Calculated properties

| crystal | symmetry | system | observed | theory | result |
|---|---|---|---|---|---|
| barium metagermanate (BaGeO3) | P212121 | - | BaGeO3 (hexagonal): density = 4.73 g/cm³ | DFT (PBEsol) | unit-cell edge length a 4.574 Å; cell length b 5.708 Å; c-axis lattice parameter 12.86 Å; D_calc 5.102 g cm⁻³; mean nearest-neighbor separation 1.924 Å; average bond length from Ge to its 4 closest atoms 1.773 Å |
| Ga3Al3As2Sb4 | P1 | Sn substituting for Al (next to 2 As and 2 Sb), on 1 of 6 sublattice sites | - | DFT (PBEsol) | unit-cell edge length a 4.288 Å; cell length b 7.400 Å; c-axis lattice parameter 11.25 Å; mean dopant-site bond length (CN = 4) 2.781 Å; lattice volume change on a per-atom basis 2.485 % |
| magnesium cadmium telluride (MgCdTe2) | P-4m2 | Bi substituting for Te, on 1 of 16 sublattice sites | - | DFT (PBEsol) | unit-cell edge length a 4.588 Å; c-axis lattice parameter 6.451 Å; mean dopant-site bond length (CN = 4) 2.828 Å; lattice volume change on a per-atom basis 0.464 % |
| TiNbRu2 intermetallic | P4/mmm | - | - | DFT (PBEsol) | unit-cell edge length a 3.056 Å; c-axis lattice parameter 6.310 Å; D_calc 9.661 g cm⁻³; mean nearest-neighbor separation 2.651 Å; minimum atomic pair distance r_min 2.625 Å |